Calculated properties

| Crystal | Symmetry | System | Method | Remark | Result |
|---|---|---|---|---|---|
| GaFe<sub>3</sub>Zr<sub>2</sub> | P6<sub>3</sub>/mmc | zinc replacing gallium (Zn<sub>Ga</sub>), substituted fraction x = 1/6 | DFT (PBEsol) | - | density of states within about 0.4 eV of the Fermi level 0.724 states/eV per atom; spin polarisation near the Fermi level 1.57 %; net spin moment of the cell 20.18 μB; largest spin moment on one atom 1.483 μB |
| ordered Ge<sub>1.5</sub>Si<sub>1.5</sub>C | P3m1 | - | DFT (PBE) | - | density of states within about 0.4 eV of the Fermi level 0.148 states/eV per atom |
| Cd6S5Se | P-3m1 | P substituting for S (site 2 of 3), 1 in 15 | DFT (PBEsol) | doubtful | density of states within about 0.4 eV of the Fermi level 0.195 states/eV per atom |
| Rh2As | Fm-3m | Sb substituting for As, 12.5% Sb | r2SCAN meta-GGA | - | density of states within about 0.4 eV of the Fermi level 0.378 states/eV per atom |